According to r²SCAN+rVV10, orthorhombic bismuth metasilicate in #36 has a magnetic moment of 0.00 μB per atom.